Computed values

Within RPA, on RPBE's structures, the (111) facet of NiZn3 (space group Pm-3m) (sites: 1) (remark: relaxed again to a volume 8% larger than its try's) is found to have a ΔE_H* (RPA) of -0.07 eV.

Within RPA, on RPBE's structures, the (001) facet of Mn3Pt4Ga (space group I4/mmm) (sites: 1) is found to have a ΔE_H* (RPA) of -0.45 eV.

Within RPA, on RPBE's structures, the (101) surface of Ni3GaSi5 (space group Imm2) (sites: 2) is found to have a ΔE_H* (RPA) of -0.01 eV, a CO adsorption energy E_ads calculated within the random-phase approximation (RPA) of 0.32 eV and an adsorption energy difference (H minus CO) in the random phase approximation of -0.33 eV.

Within RPA, on RPBE's structures, the (100) facet of Pt2BiSb (space group Pbcm) is found to have a ΔE_H* (RPA) of -0.10 eV.

The (101) facet of NiPt3Zn4 (space group I4/mmm) (sites: 1) was studied in RPA, on RPBE's structures, where its ΔE_H* (RPA) equals -0.43 eV.

Within RPA, on RPBE's structures, the (110) facet of NiPd3Sb4 (space group P2/m) (sites: 2) is found to have a ΔE_H* (RPA) of 0.02 eV, a CO adsorption energy E_ads calculated within the random-phase approximation (RPA) of -0.79 eV and an adsorption energy difference (H minus CO) in the random phase approximation of 0.81 eV.

Within RPA, on RPBE's structures, the (11-22) surface of ScZr2N3 (space group P-3m1) (sites: 1) is found to have a ΔE_H* (RPA) of -1.32 eV.

Within RPA, on RPBE's structures, the (001) surface of PtCuZn2 (space group I4/mmm) is found to have a ΔE_H* (RPA) of -0.11 eV.

Within RPA, on RPBE's structures, the (001) surface of Mn2IrAu (space group P4/nmm) (sites: 1) is found to have a ΔE_H* (RPA) of 0.16 eV, a ΔE_O* (RPA) of 2.28 eV and a RPA adsorption energy of H relative to that of O of -2.12 eV.

The (100) facet of Hf2Zr2O (space group P4/mmm) (sites: 1) was studied in RPA, on RPBE's structures, where its ΔE_H* (RPA) equals -0.78 eV.

The (100) surface of Mn3AlC (space group Pm-3m) (sites: 1) was studied in RPA, on RPBE's structures, where its ΔE_H* (RPA) equals -0.08 eV.

The (110) facet of NaSrPd4Si4 (space group Cmmm) was studied in RPA, on RPBE's structures, where its ΔE_H* (RPA) equals -0.51 eV, its CO adsorption energy E_ads calculated within the random-phase approximation (RPA) equals -0.38 eV and its adsorption energy difference (H minus CO) in the random phase approximation equals -0.14 eV.

Within RPA, on RPBE's structures, the (110) surface of Ni2NbSn (space group Fm-3m) (sites: 1) is found to have a ΔE_H* (RPA) of -0.76 eV.

Within RPA, on RPBE's structures, the (110) facet of NiIrGe2 (space group Pmc2_1) (sites: 1) is found to have a ΔE_H* (RPA) of -0.30 eV.

Within RPA, on RPBE's structures, the (111) facet of nickel disilicide (space group Fm-3m) (sites: 1) is found to have a ΔE_H* (RPA) of -0.20 eV, a CO adsorption energy E_ads calculated within the random-phase approximation (RPA) of 0.32 eV and an adsorption energy difference (H minus CO) in the random phase approximation of -0.51 eV.

Within RPA, on RPBE's structures, the (110) surface of RhCuAl2 (space group Cmme) (sites: 1) is found to have a ΔE_H* (RPA) of -0.38 eV.